Computed values

Within PBEsol, TaSn (No. 198) is found to have a resistivity at 300 K of 29.4 μΩ cm.
Within PBEsol, NbTiGe (I4/mmm) is found to have a resistivity at 300 K of 23.7 μΩ cm.
YCu3Ga2 (No. 65) was studied in r2SCAN, where its resistivity at 300 K equals 12.0 μΩ cm.
Within PBEsol, SrGa2 (No. 191) is found to have a resistivity at 300 K of 31.5 μΩ cm.
Hf4C2AsTe (No. 187) was studied in PBEsol, where its resistivity at 300 K equals 24.8 μΩ cm.
ScNiMg (No. 189) was studied in r2SCAN, where its resistivity at 300 K equals 78.0 μΩ cm.
Within PBEsol, Nb4MoN5 (Amm2) is found to have a resistivity at 300 K of 23.2 μΩ cm.
MgAg6Al (No. 123) was studied in PBEsol, where its resistivity at 300 K equals 5.5 μΩ cm.